formula & symmetry & case & functional & remark & result \\
\hline
single Ir adatom at a B-type step on Ir(111) & - & - & PBEsol & the same calculation in r2SCAN+rVV10 missed its lab check on metal adatoms & adsorption energy at the step's foot, from the free atom (negative if bound) -7.442 eV \\
C$_3$F$_6$ → CF$_3$CFCF + F (gas phase) & - & parent molecule: hexafluoropropene & CCSD(T)//ωB97X-D3(BJ) & not checked against measurements & bond dissociation energy at 0 K 5.40 eV \\
bare platinum(111) & - & reaction MoO2Cl2 → MoO2Cl* + Cl* at a full inhibitor layer of aniline (bound by aniline → aniline*; 1.8 per nm²), less one molecule per cell,, A = 1.67 nm², P = 10 Pa & transition-state theory on r²SCAN+rVV10 & not checked against measurements; with estimated vibrations & Arrhenius activation energy of the reaction from the adsorbed state (400 °C) 0.23 eV; log10 of the prefactor of the reaction from the adsorbed state in s⁻¹ (400 °C) 13.2; log10 of the rate constant of the reaction from the adsorbed state in s⁻¹ (400 °C) 11.5; log10 of the reverse rate constant in s⁻¹ (400 °C) 9.9; log10 of the forward rate per site in s⁻¹, ignoring the reverse reaction (400 °C) 4.2 \\
α-Al$_2$O$_3$ & R$\bar{3}$c, no. 167 & Mg atom occupying an Al lattice site, ground-state configuration in each charge state & HSE06 & the supercell may bias an open shell's anisotropy; it may have changed its form; not checked against measurements & change in formation energy at -2% biaxial strain in the (001) plane (charge +1, Fermi level at the valence band top) 362 meV \\